Calculated properties

wurtzite aluminum nitride, hafnium at the aluminum position adjacent to a nitrogen vacancy, charge +1, spin 1/2, about Cs symmetry, nucleus: Al with 3 N at 1.86 to 1.89 Å, 2.98 Å from the atom with the most spin; hybrid DFT (HSE06); ²⁷Al quadrupolar coupling constant 14.4 MHz; electric field gradient asymmetry parameter 0.31; Voronoi spin population of the atom 0.035 electrons; PAW-sphere s spin population of the atom -0.003 electrons; PAW-sphere p spin population of the atom -0.004 electrons; integrated d spin density inside the atomic PAW sphere 0.005 electrons